* Ba8IrAgAu2 (P2/m), 193Ir Mössbauer spectrum: r2SCAN isomeric shift of iridium referred to Ir metal 3.11 mm/s
* Y₂Ir₂Ag (#71), 193Ir Mössbauer spectrum: r2SCAN isomeric shift of iridium referred to Ir metal 1.73 mm/s
* CaTiIr (#129), 193Ir Mössbauer spectrum: r2SCAN isomeric shift of iridium referred to Ir metal 2.86 mm/s
* Ba₁₄SrIr (#44), 193Ir Mössbauer spectrum: r2SCAN isomeric shift of iridium referred to Ir metal 2.16 mm/s
* Ta₃IrN (#63), 193Ir Mössbauer spectrum: r2SCAN isomeric shift of iridium referred to Ir metal 1.31 mm/s
* Fe₃Ir₂Pd (#123), 193Ir Mössbauer spectrum: r2SCAN isomeric shift of iridium referred to Ir metal 0.59 mm/s
* La5Ir2AuIn2 (P4/mbm), 193Ir Mössbauer spectrum: r2SCAN isomeric shift of iridium referred to Ir metal 2.85 mm/s
* IrCuZn₂ (#59), 193Ir Mössbauer spectrum: r2SCAN isomeric shift of iridium referred to Ir metal -0.34 mm/s
* Rh₂IrInB (#123), 193Ir Mössbauer spectrum: r2SCAN isomeric shift of iridium referred to Ir metal -1.03 mm/s
* Mg4IrPd3 (P4/mmm), 193Ir Mössbauer spectrum: r2SCAN isomeric shift of iridium referred to Ir metal -0.38 mm/s
* LaIrO4 (P21/c), 193Ir Mössbauer spectrum: r2SCAN isomeric shift of iridium referred to Ir metal -0.35 mm/s
* Nb₁₂IrGa₃ (#47), 193Ir Mössbauer spectrum: r2SCAN isomeric shift of iridium referred to Ir metal 1.79 mm/s
* La₈RuIrPt₂ (#10), 193Ir Mössbauer spectrum: r2SCAN isomeric shift of iridium referred to Ir metal 3.54 mm/s
* ScIrPtIn (#119), 193Ir Mössbauer spectrum: r2SCAN isomeric shift of iridium referred to Ir metal -0.32 mm/s
* ScIrAl (Pnma), 193Ir Mössbauer spectrum: r2SCAN isomeric shift of iridium referred to Ir metal 1.13 mm/s
* CaRhIrP₂ (#154), 193Ir Mössbauer spectrum: r2SCAN isomeric shift of iridium referred to Ir metal 0.37 mm/s